Calculations on O-deficient site (V_O) with 2 H added, close to the a-Al2O3/a-InGa3Zn2O8 interface (d_int = 1.2 Å (in a-Al2O3, from interface #1)) with HSE06 hybrid DFT (remark: one site in one model; a metastable level; the glass itself may hold the carrier; includes a wider rearrangement of the stack; this method missed its lab check) yield a transition level above valence band of amorphous InGa3Zn2O8 (+1/0) of 2.74 eV. With TASK, we obtain for an O vacancy with added H and F near the a-HfO2/a-InGa3Zn2O8 interface (d_int = 0.7 Å (in a-InGa3Zn2O8, from interface #1)) (remark: one site in one model; a metastable level in HSE06; the passivant doesn't stay bonded at the defect; the same calculation in HSE06 missed its lab check) a transition level above valence band of amorphous InGa3Zn2O8 (+1/0) of 1.61 eV.